Compound, Functional, "Lattice contribution to the thermal conductivity at 300 K, maximized over direction (Boltzmann equation, r2SCAN functional) [W/m·K]"
triclinic CaGe2O5, DFT (r2SCAN), 9.03